First-principles data

Formula & Symmetry & Functional & Electron-phonon mass enhancement parameter λ \\
\hline
YThFe$_4$Ge$_4$ & P4/mmm & linear response in PBEsol & 0.26 \\
Ir$_2$Pt$_7$B & P-6m2 & linear response in PBEsol & 0.49 \\
Hf$_2$TiNbGe$_2$ & P4$_2$/mmc & linear response in PBEsol & 0.47 \\
Ba$_2$ThP$_2$ & R-3m & linear response in PBEsol & 0.18 \\
AgO & P4$_2$/mmc & linear response in PBEsol & 0.75 \\
BaPtSn$_3$ & I4mm & linear response in PBEsol & 0.32 \\
NiAsSe & P2$_1$3 & linear response in PBEsol & 0.26 \\
LiBaSrPt3 & R3m & linear response in PBEsol & 0.43 \\
Zn2KSb2 & I4/mmm & linear response in PBEsol & 0.44 \\
LaSi$_2$ & P6/mmm & linear response in PBEsol & 0.94 \\